DFT results

CuF₉K₃Pd₂ in #12 | r2SCAN+U | volume: 15 Å³/atom
AuO₃Sb in #12 | HSE06 hybrid DFT | theoretical band gap: 0.5 eV